Computed values

When the band of the bend of OH bonded to Hf and Si (one mode per cell) at the reacting site after the step O-HfBr3* + H2S → O-HfBr2(SH)* + HBr (earlier: HfBr4 binds at O-H and loses Br as HBr) on α-cristobalite SiO2(101) surface with 4.9 single silanol groups per nm² (in-plane cell area of 1.6 nm²) is calculated with HSE06-D3(BJ) (remark: such values missed their lab check in r2SCAN+rVV10; the product may have lower forms), the harmonic normal-mode frequency is 1088 cm^-1.